Calculated properties

Within r²SCAN+rVV10, for the best-conducting or the mean polarisation, Bi$_{3}$In$_{3}$La$_{2}$ in Pmmm, no. 47 is found to have an energy of the lowest plasmon for the best-conducting or the mean polarisation of 11.32 eV.

Hf4CN in Cmmm was studied in r²SCAN+rVV10, for the best-conducting or the mean polarisation (remark: above a zero of ε1 at 2.09 eV that is too damped to count), where its energy of the lowest plasmon for the best-conducting or the mean polarisation equals 16.66 eV.

Ta7Mo in Cmmm was studied in r²SCAN+rVV10, for the best-conducting or the mean polarisation (remark: above a zero of ε1 at 2.09 eV that is too damped to count), where its energy of the lowest plasmon for the best-conducting or the mean polarisation equals 22.35 eV.

Pr$_{3}$GeN in Pm$\bar{3}$m, no. 221 was studied in r²SCAN, for the best-conducting or the mean polarisation (remark: above a zero of ε1 at 0.81 eV that is too damped to count), where its energy of the lowest plasmon for the best-conducting or the mean polarisation equals 7.94 eV.

Sn$_{7}$Rh$_{12}$Sr$_{2}$ in P$\bar{6}$, no. 174 (wavelength: 633, thickness: 10) was studied in PBEsol, for the best-conducting or the mean polarisation (remark: above a zero of ε1 at 0.79 eV that is too damped to count), where its energy of the lowest plasmon for the best-conducting or the mean polarisation equals 13.31 eV.

V3Fe in Pm-3n (wavelength: 633, thickness: 10) was studied in PBEsol, for the best-conducting or the mean polarisation (remark: above a zero of ε1 at 0.69 eV that is too damped to count), where its energy of the lowest plasmon for the best-conducting or the mean polarisation equals 11.11 eV.

Zn$_{5}$MnZr$_{6}$ in Immm, no. 71 was studied in r²SCAN, for the best-conducting or the mean polarisation (remark: above a zero of ε1 at 0.38 eV that is too damped to count), where its energy of the lowest plasmon for the best-conducting or the mean polarisation equals 15.47 eV.

Within r²SCAN, for the best-conducting or the mean polarisation, dizirconium silicide in I4/mcm, no. 140 (remark: above a zero of ε1 at 2.34 eV that is too damped to count) is found to have an energy of the lowest plasmon for the best-conducting or the mean polarisation of 17.62 eV.

Within r²SCAN, for the best-conducting or the mean polarisation, CaRhBi2 in P4/nmm (remark: above a zero of ε1 at 4.33 eV that is too damped to count) is found to have an energy of the lowest plasmon for the best-conducting or the mean polarisation of 13.80 eV.

Cr$_{3}$Cu$_{3}$Te$_{8}$ in R$\bar{3}$m, no. 166 was studied in r²SCAN, for the best-conducting or the mean polarisation (remark: above a zero of ε1 at 1.19 eV that is too damped to count), where its energy of the lowest plasmon for the best-conducting or the mean polarisation equals 16.92 eV.

Within r²SCAN, for the best-conducting or the mean polarisation, Ruddlesden-Popper FeSr$_{2}$O$_{4}$ is found to have an energy of the lowest plasmon for the best-conducting or the mean polarisation of 1.57 eV.

In$_{3}$AgSr$_{2}$ in Cm, no. 8 was studied in r²SCAN, for the best-conducting or the mean polarisation, where its energy of the lowest plasmon for the best-conducting or the mean polarisation equals 10.91 eV.

Within r²SCAN, for the best-conducting or the mean polarisation, Rh$_{3}$Sr$_{4}$C$_{5}$ in C2/m, no. 12 (remark: above a zero of ε1 at 1.65 eV that is too damped to count) is found to have an energy of the lowest plasmon for the best-conducting or the mean polarisation of 11.25 eV.

GaY$_{3}$O in Cmcm, no. 63 was studied in r²SCAN, for the best-conducting or the mean polarisation (remark: above a zero of ε1 at 4.34 eV that is too damped to count), where its energy of the lowest plasmon for the best-conducting or the mean polarisation equals 13.54 eV.

Sn$_{3}$MgCa$_{4}$ in I4/mcm, no. 140 was studied in r²SCAN+rVV10, for the best-conducting or the mean polarisation (remark: above a zero of ε1 at 1.16 eV that is too damped to count), where its energy of the lowest plasmon for the best-conducting or the mean polarisation equals 12.18 eV.

Zr4Ga2S in C2/m was studied in r²SCAN, for the best-conducting or the mean polarisation (remark: above a zero of ε1 at 0.85 eV that is too damped to count), where its energy of the lowest plasmon for the best-conducting or the mean polarisation equals 16.89 eV.

Ag$_{4}$SrSi$_{2}$ in Cmmm, no. 65 was studied in r²SCAN, for the best-conducting or the mean polarisation (remark: above a zero of ε1 at 7.95 eV that is too damped to count), where its energy of the lowest plasmon for the best-conducting or the mean polarisation equals 11.43 eV.

vanadium digermanide in P6$_{2}$22, no. 180 was studied in r²SCAN, for the best-conducting or the mean polarisation (remark: above a zero of ε1 at 0.56 eV that is too damped to count), where its energy of the lowest plasmon for the best-conducting or the mean polarisation equals 19.40 eV.

Al$_{3}$FeMn$_{2}$ in P4/mmm, no. 123 was studied in r²SCAN, for the best-conducting or the mean polarisation (remark: above a zero of ε1 at 3.00 eV that is too damped to count), where its energy of the lowest plasmon for the best-conducting or the mean polarisation equals 18.05 eV.

ZrNb3N4 in Pm-3m was studied in r²SCAN, for the best-conducting or the mean polarisation (remark: above a zero of ε1 at 3.66 eV that is too damped to count), where its energy of the lowest plasmon for the best-conducting or the mean polarisation equals 16.02 eV.

Within r²SCAN, for the best-conducting or the mean polarisation, Ga$_{2}$Ir$_{3}$Ac in P6/mmm, no. 191 (remark: above a zero of ε1 at 3.38 eV that is too damped to count) is found to have an energy of the lowest plasmon for the best-conducting or the mean polarisation of 13.54 eV.

Sb$_{3}$SiSe$_{6}$ in R3, no. 146 (wavelength: 1400, thickness: 10) was studied in r²SCAN, for the best-conducting or the mean polarisation (remark: above a zero of ε1 at 0.44 eV that is too damped to count), where its energy of the lowest plasmon for the best-conducting or the mean polarisation equals 17.61 eV.

Bi$_{4}$Ti$_{4}$Hf in I4/m, no. 87 (wavelength: 555, thickness: 200) was studied in PBEsol, for the best-conducting or the mean polarisation (remark: above a zero of ε1 at 1.47 eV that is too damped to count), where its energy of the lowest plasmon for the best-conducting or the mean polarisation equals 16.41 eV.

Within r²SCAN, for the best-conducting or the mean polarisation, NbNiP2 in Pnma (remark: above a zero of ε1 at 0.54 eV that is too damped to count) is found to have an energy of the lowest plasmon for the best-conducting or the mean polarisation of 21.81 eV.

Within r²SCAN, for the best-conducting or the mean polarisation, CuHf in P4/nmm, no. 129 (remark: above a zero of ε1 at 1.20 eV that is too damped to count) is found to have an energy of the lowest plasmon for the best-conducting or the mean polarisation of 13.25 eV.

Within r²SCAN, for the best-conducting or the mean polarisation, Tc$_{2}$MoHf in Fm$\bar{3}$m, no. 225 (remark: above a zero of ε1 at 0.42 eV that is too damped to count) is found to have an energy of the lowest plasmon for the best-conducting or the mean polarisation of 11.16 eV.

Within r²SCAN, for the best-conducting or the mean polarisation, Ti5In2Sb in I4/mcm (wavelength: 633, thickness: 10) (remark: above a zero of ε1 at 0.45 eV that is too damped to count) is found to have an energy of the lowest plasmon for the best-conducting or the mean polarisation of 15.46 eV.

Within r²SCAN+rVV10, for the best-conducting or the mean polarisation, TaZr$_{4}$C$_{4}$ in I4/m, no. 87 (remark: above a zero of ε1 at 1.43 eV that is too damped to count) is found to have an energy of the lowest plasmon for the best-conducting or the mean polarisation of 20.08 eV.

Within r²SCAN, for the best-conducting or the mean polarisation, ThOs2Si2 in I4/mmm (wavelength: 800, thickness: 10) (remark: above a zero of ε1 at 1.93 eV that is too damped to count) is found to have an energy of the lowest plasmon for the best-conducting or the mean polarisation of 17.72 eV.

Within r²SCAN, for the best-conducting or the mean polarisation, Cu$_{15}$Pr$_{2}$Li$_{2}$ in R$\bar{3}$m, no. 166 (remark: above a zero of ε1 at 7.94 eV that is too damped to count) is found to have an energy of the lowest plasmon for the best-conducting or the mean polarisation of 9.85 eV.

Within r²SCAN, for the best-conducting or the mean polarisation, LaPt4Ge12 in Im-3 (remark: above a zero of ε1 at 1.68 eV that is too damped to count) is found to have an energy of the lowest plasmon for the best-conducting or the mean polarisation of 17.47 eV.

AlVNi$_{2}$ in Fm$\bar{3}$m, no. 225 was studied in r²SCAN, for the best-conducting or the mean polarisation (remark: above a zero of ε1 at 0.98 eV that is too damped to count), where its energy of the lowest plasmon for the best-conducting or the mean polarisation equals 4.88 eV.